Simulation summary

- In4GaP3As2 (R3m), +1.5% uniaxial strain along [11-20]: r2SCAN meta-GGA min. optical phonon freq. at Γ (imag. as negative) 35.01 cm^-1